orthorhombic CsCuSe (cesium copper selenide) (Cmcm), ε_[100] = -1.2%, uniaxial by hybrid DFT (HSE06) (remark: without LO-TO splitting) → highest zone-center phonon frequency 324 cm-1
Ba4Si2SeS7 (P1) by GAM → volume 29.2 Å³/atom
Zr2InN (R3m) by mBEEF → formation energy -1.17 eV/atom
tetragonal Zr-Au-Ag compound Zr2AuAg (P4/mmm) by PET-OMat-S (machine-learned potential) (remark: without LO-TO splitting) → highest zone-center phonon frequency 151 cm-1
monoclinic Pt-Ag compound Pt3Ag2 (C2/m) by vdW-DF3-opt2 → volume 15.9 Å³/atom
Zr5CN4 (P-6m2), on the lattice of Nb5CN4 by DFT (LDA) → computed band gap 0.00 eV
BaAl (Cmcm) by DFT (LDA) → formation energy -0.14 eV/atom
tetragonal VNb3C2N2 (P4/mmm) by r²SCAN+SOC → formation energy -0.87 eV/atom
triclinic ordered Al0.75Ga0.25O (P1), ε_[001] = +1.2%, uniaxial by HSE12 → computed band gap 3.65 eV
orthorhombic ordered Sr0.5Ca0.5PtGe3 (Amm2) by PET-OMat-S (machine-learned potential) → shear modulus (Hill average) 27.22 GPa, Young's modulus (Hill average) 73.10 GPa, Poisson's ratio (Hill average) 0.343, longitudinal speed of sound in a polycrystal 3.864 km/s, transverse speed of sound in a polycrystal 1.890 km/s, elastic Debye temperature 229.9 K
RuO2 (P42/mnm), -2.25% biaxial strain in the (001) plane by DFT (LDA) → lowest optical phonon at the zone centre (negative if imaginary) 163.0 cm⁻¹
SrTa2S6 (P-31m) by DFT (r2SCAN) → formation energy -1.40 eV/atom
tetragonal NaLiSeO4 (I-4) by hybrid DFT (HSE06) → computed smallest direct gap 6.395 eV
tetragonal CsInS2 (cesium indium sulfide) (I-4m2) by MS2 (remark: doubtful: it includes the strain energy of another functional's geometry) → formation energy -1.04 eV/atom
tetragonal SrRh2B2N (I4/mmm) by AM05 → density of states within about 0.2 eV of the Fermi level 0.263 states/eV per atom
tetragonal Fe-Pd-Cu compound FePdCu2 (P4mm), ε_[100] = +2%, uniaxial by hybrid DFT (HSE06) → computed band gap 0.00 eV